First-principles data

Task: estimate the mBEEF result for Sn2Ge3SSe4 (R3m).
Answer: calculated minimum direct energy gap 0.476 eV

Task: estimate the GFN1-xTB (tight binding) result for 1T-niobium disulfide (P-3m1).
Answer: cell volume per atom 15.3 Å³/atom

Q: What does CHGNet 0.3.0 (machine-learned potential) give for Mn₁₃Co₂ (C2/m) (at 7.5 GPa)?
A: The cell volume per atom is 10.3 Å³/atom.

Q: What does HSE give for HfCu₄Cd (F-43m) (remark: without LO-TO splitting)?
A: The highest-frequency Γ mode without LO–TO splitting is 306 cm⁻¹.

Q: What does HSE give for BaCuNiF6 (C2)?
A: The calculated bandgap is 4.43 eV.

Task: estimate the BEEF-vdW result for RuIrNi₃Al₅ (P-1) (P-1 order with 33% unlike pairs) (remark: doubtful: it includes the strain energy of another functional's geometry).
Answer: enthalpy of formation -0.55 eV/atom

Q: What does r²SCAN give for post-aragonite calcium carbonate (at 4 GPa) (remark: doubtful)?
A: The electron effective mass m* is 1.79 mₑ.

Q: What does PBEsol+U give for SnGeO₄ (Cm)?
A: The hole eff. mass (directional harmonic avg.) is 5.001 mₑ.

Q: What does MACE-MPA-0 (machine-learned potential) give for CdZn₇Te₈ (P3m1)?
A: The enthalpy of formation is -0.49 eV/atom.

Q: What does r²SCAN+D3(BJ) give for Al₃B₅N₅P₃ (P3m1)?
A: The density of states within about 0.4 eV of the Fermi energy is 0.280 states/eV per atom.

Q: What does HSE give for Ga₂TeSe₄ (I4/m) (+2% uniaxial strain along [001], other dimensions held)?
A: The calculated bandgap is 2.31 eV.

Q: What does EAM (force field) give for TaPd6Al (P4/mmm)?
A: The GH is 21.61 GPa, the polycrystalline Young's modulus (Hill) is 61.85 GPa, the elastic stiffness constant C11 is 158.1 GPa, the elastic stiffness constant C12 is 156.6 GPa, the elastic stiffness constant C13 is 140.0 GPa and the elastic stiffness constant C33 is 163.4 GPa.

Task: estimate the PBEsol+U result for Ba₃HfMn₂O₉ (P-3m1).
Answer: magnetic moment 0.00 μB per atom

Task: estimate the DFT-LDA result for HfN (hafnium nitride) (P-62m) (+3% biaxial strain in the (0001) plane, other dimensions held).
Answer: calculated bandgap 0.00 eV
Experimentally, unstrained HfN (Fm-3m) has a band gap of 0 eV (a metal, no gap).

Q: What does HISS give for Mg5Ir6Al (Immm)?
A: The cell volume per atom is 14.2 Å³/atom.

Task: estimate the r²SCAN+D3(BJ) result for HfPtSe₂Te₂ (P3m1).
Answer: enthalpy of formation -0.83 eV/atom